{"formula": "OH-terminated amorphous SiO₂ (4.1 OH nm⁻²)", "case": "W(CO)6 adsorbed on a full inhibitor layer of (dimethylamino)trimethylsilane (bound by SiMe3(NMe2) + H* → SiC3H9* + C2H7N; 2.8 per nm²), less one molecule per cell,, 1.45 nm² cell, gas at 10 Pa", "xc": "transition-state theory on HSE06-D3(BJ)//r2SCAN+rVV10", "remark": "not checked against measurements; one patch of a glass that a learned potential made; the slab has a lower form; with estimated vibrations", "common logarithm of the fraction of sites occupied by the intact molecule at equilibrium at 250 °C, disregarding reactions": -6.7}
{"formula": "amorphous Si₃N₄ with 4.3 NH₂ and 4.3 NH per 100 Å² of surface", "case": "tetrakis(dimethylamido)molybdenum adsorbed on a full inhibitor layer of acetylacetone (enol) (bound by Hacac + NH2* → C5H7O2* + NH3; 3.4 per nm²), less one molecule per cell,, 1.16 nm² cell, gas at 10 Pa", "xc": "transition-state theory on optB88-vdW//r2SCAN+rVV10", "remark": "not checked against measurements; one patch of a glass that a learned potential made; the slab has a lower form; with estimated vibrations", "common logarithm of the fraction of sites occupied by the intact molecule at equilibrium at 250 °C, disregarding reactions": -3.8}